formula; space group; method; direction-averaged plasma frequency [eV]
C1 N1 Ta2; P-6m2, No. 187; r2SCAN, from the Fermi surface; 4.74